{"formula": "Bi2InO4F", "sg": "C2/m", "case": "(010) surface, 6.8 Å film", "xc": "hybrid DFT (HSE06)", "surface energy σ [J/m^2]": 0.6}
{"formula": "Fe2 Mn1 Ni3", "sg": "Amm2", "case": "(010) surface, film thickness 3.4 Å", "xc": "HISS", "remark": "doubtful: it includes the strain energy of another functional's geometry", "surface energy σ [J/m^2]": 1.3}
{"formula": "C4 Mo1 Ta2 W1", "sg": "P3m1", "case": "(11-20) surface, film thickness 7.4 Å", "xc": "SG4", "remark": "doubtful: it includes the strain energy of another functional's geometry", "surface energy σ [J/m^2]": 3.4}
{"formula": "Pb1 Te3", "sg": "P4/nmm", "case": "(100) surface, film thickness 11.2 Å", "xc": "DFT (r2SCAN)", "surface energy σ [J/m^2]": 0.3}
{"formula": "Au1 V1", "sg": "P21/m", "case": "(010) surface, film thickness 4.1 Å", "xc": "PBEsol+D3(BJ)-ATM", "surface energy σ [J/m^2]": 2.4}
{"formula": "SrVO3", "sg": "P21/m", "case": "(010) surface, 4.0 Å film", "xc": "DFT (PBEsol)", "surface energy σ [J/m^2]": 0.6}
{"formula": "Fe1 Ni3", "sg": "R-3m", "case": "(11-20) surface, film thickness 3.7 Å", "xc": "EAM (force field)", "surface energy σ [J/m^2]": 2.0}
{"formula": "Gd1 Ru1 Si1", "sg": "P4/nmm", "case": "(100) surface, film thickness 6.3 Å", "xc": "DFT (PBEsol)", "surface energy σ [J/m^2]": 1.7}